Calculated properties

We ran an independent-particle absorption spectrum (r²SCAN, shifted to HSE06's gap) on Li₂CuIn₂AlTe₆ [I-42d] (gap: HSE06, wavelength: 248, thickness: 500) and found that its theoretical energy of the absorption threshold above the fundamental gap is 0.07 eV, its index of refraction at 248 nm is 2.69 and its birefringence value (Δn) at λ = 248 nm is 0.190.

Experiment gives CuO (tenorite, C2/c) a refractive index of 2.63 (at 589 nm, single value given for biaxial crystal) and a size of the birefringence of 0.54 (single crystal). We ran r²SCAN+U on copper monoxide [P-1] (gap: own, wavelength: 589, thickness: 30) and found that its theoretical energy of the absorption threshold above the fundamental gap is 0.24 eV, its theoretical Kane parameter E_p for the transition across the lowest direct bandgap is 0.00 eV, its index of refraction at 589 nm is 3.92 and its birefringence value (Δn) at λ = 589 nm is 1.676.

We ran an independent-particle absorption spectrum (r²SCAN, shifted to HSE06's gap) on Ca2AgO3 [P-1] (gap: HSE06, wavelength: 589, thickness: 30) and found that its theoretical energy of the absorption threshold above the fundamental gap is 0.07 eV, its index of refraction at 589 nm is 2.72 and its birefringence value (Δn) at λ = 589 nm is 2.194.

When francium hydride [P6₃/mmc] is calculated with an independent-particle absorption spectrum (r²SCAN, shifted to HSE06's gap), the theoretical energy of the absorption threshold above the fundamental gap is 0.18 eV, the birefringence value (Δn) at λ = 589 nm is 0.019 and the index of refraction at 589 nm is 1.73.

When lithium auride [F-43m] is calculated with an independent-particle absorption spectrum (r²SCAN, shifted to G0W0's gap), the theoretical energy of the absorption threshold above the fundamental gap is 0.75 eV, the birefringence value (Δn) at λ = 589 nm is 0.000 and the index of refraction at 589 nm is 2.64.

When dialuminum tritelluride [Cmc2₁] (gap: HSE06, wavelength: 589, thickness: 500) is calculated with an independent-particle absorption spectrum (r²SCAN, shifted to HSE06's gap), the theoretical energy of the absorption threshold above the fundamental gap is 1.42 eV, the index of refraction at 589 nm is 3.07 and the birefringence value (Δn) at λ = 589 nm is 0.330.

When AgMgHgAlO₄ [P2/m] is calculated with an independent-particle absorption spectrum (r²SCAN, shifted to HSE06's gap), the theoretical energy of the absorption threshold above the fundamental gap is 0.29 eV, the birefringence value (Δn) at λ = 589 nm is 0.092 and the index of refraction at 589 nm is 2.54.

We ran an independent-particle absorption spectrum (r²SCAN, shifted to HSE06's gap) on Hg₂AsO₃ [P-31m] and found that its theoretical energy of the absorption threshold above the fundamental gap is 0.55 eV and its birefringence value (Δn) at λ = 589 nm is 2.045.

We ran an independent-particle absorption spectrum (r²SCAN, shifted to HSE06's gap) on sodium metaniobate [R-3] (gap: HSE06, wavelength: 589, thickness: 500) and found that its theoretical energy of the absorption threshold above the fundamental gap is 0.03 eV, its index of refraction at 589 nm is 2.00 and its birefringence value (Δn) at λ = 589 nm is 0.184.

When Pb₄HfTi₃O₁₂ [I4mm] is calculated with an independent-particle absorption spectrum (r²SCAN, shifted to HSE06's gap), the theoretical energy of the absorption threshold above the fundamental gap is 0.76 eV, the birefringence value (Δn) at λ = 589 nm is 0.015 and the index of refraction at 589 nm is 2.38.

We ran an independent-particle absorption spectrum (r²SCAN, shifted to HSE06's gap) on LiMg11HgAu5Al6O24 [P-1] and found that its theoretical energy of the absorption threshold above the fundamental gap is 0.04 eV, its birefringence value (Δn) at λ = 589 nm is 0.460 and its index of refraction at 589 nm is 2.42.

When Sn27O52 [P2/m] (gap: G0W0, wavelength: 589, thickness: 500) is calculated with an independent-particle absorption spectrum (r²SCAN, shifted to G0W0's gap), the theoretical energy of the absorption threshold above the fundamental gap is 1.94 eV, the index of refraction at 589 nm is 1.95 and the birefringence value (Δn) at λ = 589 nm is 0.126.

We ran an independent-particle absorption spectrum (r²SCAN+rVV10, shifted to HSE06's gap) on Mg₃Te₂I₂ [P-3m1] and found that its theoretical energy of the absorption threshold above the fundamental gap is 0.89 eV, its birefringence value (Δn) at λ = 589 nm is 0.056 and its index of refraction at 589 nm is 2.59.

We ran an independent-particle absorption spectrum (r²SCAN, shifted to HSE06's gap) on MgZnAl₂Sb₂Te₂ [P2₁] (gap: HSE06, wavelength: 633, thickness: 500) and found that its theoretical energy of the absorption threshold above the fundamental gap is 0.12 eV, its index of refraction at 633 nm is 3.14 and its birefringence value (Δn) at λ = 633 nm is 0.029.

We ran an independent-particle absorption spectrum (r²SCAN+rVV10, shifted to HSE06's gap) on BaCu₂O₄ [Cmmm] and found that its theoretical energy of the absorption threshold above the fundamental gap is 0.53 eV, its birefringence value (Δn) at λ = 589 nm is 0.773 and its index of refraction at 589 nm is 2.19.

When In₃O₃F₂ [C2/m] (gap: G0W0, wavelength: 589, thickness: 500) is calculated with an independent-particle absorption spectrum (r²SCAN, shifted to G0W0's gap), the theoretical energy of the absorption threshold above the fundamental gap is 0.20 eV, the index of refraction at 589 nm is 1.78 and the birefringence value (Δn) at λ = 589 nm is 0.035.